{"formula": "non-crystalline Ga-Zn oxide of metal composition Ga:Zn = 2:1", "case": "Zn atom (bonded to 4 O; to 5 O without the defect; 2.46 Å from the defect) at an O vacancy holding two H (charge +2; as one H on metal and a hydroxyl; the missing O was bonded to 2 Ga and 2 Zn; nearest metals Ga at 1.7 Å, Ga at 2.3 Å, Zn at 2.4 Å, Zn at 2.5 Å and Ga at 3.5 Å)", "xc": "HSE06 on r2SCAN geometries", "remark": "such values missed their lab check; a learned potential made the glass", "QCC C_Q for Zn-67 [MHz]": 13.5}
{"formula": "non-crystalline Ga-Zn oxide of metal composition Ga:Zn = 1:5", "case": "Zn atom (bonded to 4 O at 1.93 to 2.00 Å), pristine, quenched model 4", "xc": "LAK on r2SCAN geometries", "remark": "such values missed their lab check; a learned potential made the glass", "QCC C_Q for Zn-67 [MHz]": -16.3}